DFT results

B3LYP-D4/C-PCM with 12 explicit outer waters predicts that the [Al(CHO₂)(H₂O)₅]2+ cation in aqueous media (octahedral, singlet, ligand bound by 1 carboxyl O; ligand, in any protonation state: formate) has an average bond distance between Al and the carboxyl O of the ligand of 1.891 Å, a ⟨r(Al–OH2)⟩ of 1.916 Å, a number of hydrogen bonds donated to outer-sphere water molecules of 9 and a number of H-bonds accepted by the solute from the outer waters of 3.
B3LYP-D4/C-PCM with 12 explicit outer waters gives aqueous [Al(C2H5NO2)(OH)(H2O)4]²⁺ (octahedral, singlet, ligand bound by 1 carboxyl O, protonated at amine N; ligand, in any protonation state: glycinate) an average bond distance between Al and the carboxyl O of the ligand of 1.905 Å, a mean Al–O(hydroxido) bond length of 1.827 Å, a ⟨r(Al–OH2)⟩ of 1.936 Å, a number of hydrogen bonds donated to outer-sphere water molecules of 10 and a number of H-bonds accepted by the solute from the outer waters of 3.
B3LYP-D4/C-PCM with 12 explicit outer waters gives aqueous [Al(C2H4NO2)2(H2O)2]⁺ (octahedral, singlet, ligand bound by 2 amine N and 2 carboxyl O; ligand, in any protonation state: glycinate) an average bond distance between Al and the carboxyl O of the ligand of 1.864 Å, an average Al–N(amine) bond length of 2.041 Å, a ⟨r(Al–OH2)⟩ of 1.914 Å, a number of hydrogen bonds donated to outer-sphere water molecules of 7 and a number of H-bonds accepted by the solute from the outer waters of 2.
B3LYP-D4/C-PCM with 12 explicit outer waters predicts that the [Al(C₂O₄)(OH)(H₂O)₃] species in an aqueous medium (octahedral, singlet, ligand bound by 2 carboxyl O; ligand, in any protonation state: oxalate) has an average bond distance between Al and the carboxyl O of the ligand of 1.932 Å, a mean Al–O(hydroxido) bond length of 1.821 Å, a ⟨r(Al–OH2)⟩ of 1.941 Å, a number of hydrogen bonds donated to outer-sphere water molecules of 6 and a number of H-bonds accepted by the solute from the outer waters of 7.